We ran r²SCAN ΔSCF on r²SCAN+rVV10 geometries on a C atom (bonded to H and 2 C; C-C 1.37 to 1.44 Å; one of 2 alike) of intact adsorbed MgCp2 on Mo(110) slab with a p(2×1) array of O adatoms in threefold-coordinated hollows (½ monolayer) (adsorbed at a surface density of 0.89 × 10¹⁴ per cm²) (remark: not checked against measurements; partly dissociated, with a bond stretched by over 18%) and found that its core-level C 1s binding-energy shift (relative to C bonded to H, 2 C and Mg in gaseous MgCp2, after adding the adsorbate-free surface's work function) is -0.88 eV, its initial-state part of the C 1s shift (relative to C bonded to H, 2 C and Mg in gaseous MgCp2, after adding the adsorbate-free surface's work function) is 1.28 eV and its final-state (screening) part of the C 1s shift (relative to C bonded to H, 2 C and Mg in gaseous MgCp2, after adding the adsorbate-free surface's work function) is -2.16 eV. When a C atom (in C9H15Pt; bonded to 3 H and Pt; C-Pt 2.04 Å; one of 2 alike) of the adsorbed product of the step Pt(MeCp)Me3 → C9H15Pt* + H* (Pt(MeCp)Me3 dissociates at a C-H bond of the ring's methyl) on bare Ir(111) (coverage 0.98 per nm²) is calculated with r²SCAN ΔSCF on r²SCAN+rVV10 geometries (remark: not checked against measurements; the product may have lower forms; a charge-transfer final state, so the main line may lie higher), the C 1s BE shift (adsorbate-free surface WF added, ref. C bonded to 3 H and Pt in MeCpPtMe3 gas) is 0.46 eV and the final-state (screening) part of the C 1s shift (relative to C bonded to 3 H and Pt in gaseous Pt(MeCp)Me3, after adding the adsorbate-free surface's work function) is -2.23 eV. We ran r²SCAN ΔSCF on r²SCAN+rVV10 geometries on a C atom (in C10H14InO4; bonded to 3 H and C; one of 4 alike) of the adsorbed product of the step O-H* + In(acac)3 → O-In(acac)2* + Hacac on a-InGaZnO4 with OH coverage of 6.9 nm⁻² (adsorbed at a surface density of 0.86 × 10¹⁴ per cm²) (remark: not checked against measurements; one small patch, and a learned potential made the glass; the surface is metastable, as it has a lower form; the product may have lower forms) and found that its core-level C 1s binding-energy shift (relative to C bonded to 3 H and C in gaseous In(acac)3) is -0.59 eV, its initial-state part of the C 1s shift (relative to C bonded to 3 H and C in gaseous In(acac)3) is 0.29 eV and its final-state (screening) part of the C 1s shift (relative to C bonded to 3 H and C in gaseous In(acac)3) is -0.88 eV. When a C atom (bonded to 1 O at 1.49 Å and 3 Si at 1.86 to 1.95 Å; 0.7 Å into the 4H-SiC from the interface at the C face (000-1) of 4H-SiC) in a stack of SiO2/4H-SiC stack with (0001) and (000-1) interfaces is calculated with r²SCAN ΔSCF on HSE06 geometries (remark: atoms' shifts narrowly missed their lab check; one small model of the interface), the carbon 1s binding energy minus its average over the interior of the 4H-SiC is 1.72 eV. We ran PBEsol ΔSCF on r²SCAN+rVV10 geometries on a C atom (in a molecule with no bond to the surface; bonded to 3 H and C; one of 4 alike) of intact adsorbed SiH3(NiPr2) on a-SiO2 with OH coverage of 4.1 nm⁻² (adsorbed at a surface density of 0.69 × 10¹⁴ per cm²) (remark: not checked against measurements; one small patch, and a learned potential made the glass; the surface is metastable, as it has a lower form; at best metastable, as a reacted form is lower) and found that its ΔEB(C 1s) relative to C coordinated by 3 H and one C in SiH3(NiPr2) gas is 0.13 eV. When C on O's site next to interstitial H in monoclinic HfO2 (P21/c) (charge +3, on the O site with 3 Hf at 2.04 to 2.14 Å, atom: C with 1 H at 1.08 Å, 2 O at 1.44 to 1.46 Å and 3 Hf at 2.35 to 2.71 Å, part of the defect) is calculated with HSE06 ΔSCF on r²SCAN geometries (remark: such values missed their lab check), the C 1s BE shift referenced to the C_i defect with charge +4 is -4.55 eV. We ran PBEsol ΔSCF on r²SCAN+rVV10 geometries on a C atom (in C8H8O2Ru; bonded to H, 2 C and Ru; one of 4 alike) of reacted tricarbonyl(1,3-cyclohexadiene)ruthenium (split into C8H8O2Ru (on W) and CO (on W)) on W(110) (clean surface) (adsorbed at a surface density of 0.88 × 10¹⁴ per cm²) (remark: not checked against measurements; other products may be lower) and found that its core-level C 1s binding-energy shift (relative to C bonded to H, 2 C and Ru in gaseous Ru(chd)(CO)3, 1.43, 1.51 and 2.22 Å from its heavy neighbours, after adding the adsorbate-free surface's work function) is -1.54 eV. When a C atom (in CH3; bonded to 3 H, and to 3 Ru of the surface) of reacted SiMe3F (split into C2H6FSi (on Ru) and CH3 (on Ru)) on Ru(0001) (clean surface) (adsorbed at a surface density of 0.99 × 10¹⁴ per cm²) is calculated with r²SCAN ΔSCF on r²SCAN+rVV10 geometries (remark: not checked against measurements; other products may be lower), the core-level C 1s binding-energy shift (relative to C bonded to 3 H and Si in gaseous SiMe3F, after adding the adsorbate-free surface's work function) is -0.54 eV, the initial-state part of the C 1s shift (relative to C bonded to 3 H and Si in gaseous SiMe3F, after adding the adsorbate-free surface's work function) is 3.04 eV and the final-state (screening) part of the C 1s shift (relative to C bonded to 3 H and Si in gaseous SiMe3F, after adding the adsorbate-free surface's work function) is -3.58 eV. When a complex of interstitial carbon and a substitutional gallium atom in diamond cubic silicon (charge -1, atom: C with 3 Si at 1.75 to 1.81 Å, part of the defect) is calculated with r²SCAN ΔSCF (remark: such values missed their lab check; one k-point can split like atoms by about 0.3 eV), the C 1s core-level binding energy shift relative to substitutional C on the Si site in charge state 0 is -2.88 eV, the C 1s BE shift due to initial-state effects, relative to the C-on-Si defect at q = 0 is -2.82 eV and the C 1s XPS shift due to final-state effects (referenced to carbon substituting for silicon in the 0 charge state) is -0.06 eV. When a C atom (in C8H11O2Si; bonded to H and 2 C; one of 5 alike) of the adsorbed product of the step O-H* + SiPh(OMe)3 → O-SiPh(OMe)2* + MeOH on hydroxylated α-Al2O3(0001) slab carrying 15.3 bridging OH groups per square nanometer of surface (adsorbed at a surface density of 0.73 × 10¹⁴ per cm²) is calculated with r²SCAN ΔSCF on r²SCAN+rVV10 geometries (remark: not checked against measurements; the product may have lower forms), the core-level C 1s binding-energy shift (relative to C bonded to H and 2 C in gaseous SiPh(OMe)3, 1.39 and 1.40 Å from its heavy neighbours) is -0.72 eV, the initial-state part of the C 1s shift (relative to C bonded to H and 2 C in gaseous SiPh(OMe)3, 1.39 and 1.40 Å from its heavy neighbours) is 0.05 eV and the final-state (screening) part of the C 1s shift (relative to C bonded to H and 2 C in gaseous SiPh(OMe)3, 1.39 and 1.40 Å from its heavy neighbours) is -0.77 eV. When a C atom (in C2H5; bonded to 2 H and C, and to 2 Ru of the surface) of reacted ZnEt2 (split into C2H5Zn (on Ru) and C2H5 (on Ru)) on bare RuAl(110) (coverage 1.00 per nm²) is calculated with RPBE ΔSCF on r²SCAN+rVV10 geometries (remark: not checked against measurements; other products may be lower), the core-level C 1s binding-energy shift (relative to C bonded to 2 H, C and Zn in gaseous ZnEt2, after adding the adsorbate-free surface's work function) is -0.15 eV. When a C atom (bonded to 2 H, C and S) of intact adsorbed EtSH on bare m-ZrO2(-111) surface (adsorbed at a surface density of 0.75 × 10¹⁴ per cm²) is calculated with HSE06 ΔSCF on r²SCAN+rVV10 geometries (remark: not checked against measurements), the core-level C 1s binding-energy shift (relative to C bonded to 2 H, C and S in gaseous EtSH) is -0.62 eV. When a C atom (in C2H6Al; bonded to 2 H and Al, and to Si of the surface) of reacted AlMe3 (split into C2H6Al (on Ni and Si) and CH3 (on Si)) on bare (010) surface of NiSi (space group Pnma, b < a and b < c) (adsorbed at a surface density of 0.89 × 10¹⁴ per cm²) is calculated with r²SCAN ΔSCF on r²SCAN+rVV10 geometries (remark: not checked against measurements; the thin slab distorts; the surface is metastable, as it has a lower form; other products may be lower), the C 1s core-level shift with respect to C bound to 3 H and Al in gaseous TMA, after addition of the adsorbate-free surface work function is -2.37 eV, the initial-state part of the C 1s shift (relative to C bonded to 3 H and Al in gaseous AlMe3, after adding the adsorbate-free surface's work function) is 0.67 eV and the final-state (screening) part of the C 1s shift (relative to C bonded to 3 H and Al in gaseous AlMe3, after adding the adsorbate-free surface's work function) is -3.04 eV.